DFT results

| Formula | Symmetry | Case | Theory | Remark | ΔE_sub [eV] |
|---|---|---|---|---|---|
| Ta2Mo3S5Se5 | P1 | Sb substituting for Mo (next to 4 S and 2 Se), 1 in 6 | SevenNet-0 (machine-learned potential) | doubtful: it includes the strain energy of another functional's geometry | 2.9 |
| Ta3W13 | Amm2 | Hf substitutional on Ta (next to 2 Ta and 6 W), substitution level 1/6 | r2SCAN+SOC | doubtful: it includes the strain energy of another functional's geometry | 0.6 |
| Ta8V | I4/mmm | Hf substitutional on Ta (14-fold site), substitution level 1/24 | r2SCAN+SOC | doubtful: it includes the strain energy of another functional's geometry | 0.3 |
| Hf4ZnGeC2 | P-6m2 | Sc substitutional on Hf (site 2 of 2), substitution level 1/16 | PET-MAD-S 1.6 (machine-learned potential) | - | 0.2 |
| SrRh2Ga2 | Cmme | Al substitutional on Ga (4-fold site), substitution level 1/12 | DFT (r2SCAN) | - | -0.2 |
| La2Ru3Co | R-3m | Y substitutional on La, substitution level 1/8 | PET-OMat-S (machine-learned potential) | - | -0.4 |
| ecandrewsite (zinc metatitanate) | - | Y substitutional on Ti, substitution level 1/8 | BEEF-vdW | doubtful: it includes the strain energy of another functional's geometry | 1.8 |
| TiMoS3Te | P3m1 | Bi substitutional on Mo (next to 6 S), substitution level 1/6 | OFR2 | doubtful: it includes the strain energy of another functional's geometry | 3.6 |